DFT results

tetragonal AgSnZr2 (I4/mmm, #139) / DFT-PBEsol (remark: doubtful) / c-axis resistivity–mean free path product: 23.42 10⁻¹⁶ Ω m²
tetragonal LaMg2Zn2 (I4/mmm, #139) / DFT (r2SCAN) / c-axis resistivity–mean free path product: 14.93 10⁻¹⁶ Ω m²
tetragonal ordered Ti0.8Zr0.2 (I4/m, #87) / DFT (r2SCAN) / c-axis resistivity–mean free path product: 19.09 10⁻¹⁶ Ω m²
L10 AgPd, 1 + 1 superlattice / DFT (r2SCAN) / c-axis resistivity–mean free path product: 12.61 10⁻¹⁶ Ω m²